- calcium iron silver oxide (Ca₂FeAgO₆) (R3̄): MS-PBEl electronic density of states near the Fermi level (within about 0.2 eV) 0.322 states/eV per atom, spin polarization around the Fermi energy -5.18 %, largest atomic spin magnetic moment 2.583 μB
- intermetallic Au₂Ag₃ (I4/mmm), at 3 GPa: PBEsol electronic density of states near the Fermi level (within about 0.2 eV) 0.276 states/eV per atom
- nickel tungsten phosphide (NiWP₂) (P6₃/mmc): PBEsol electronic density of states near the Fermi level (within about 0.2 eV) 0.254 states/eV per atom
- Lu2PtO2 (I4/mmm): MS2 (remark: doubtful) electronic density of states near the Fermi level (within about 0.2 eV) 0.035 states/eV per atom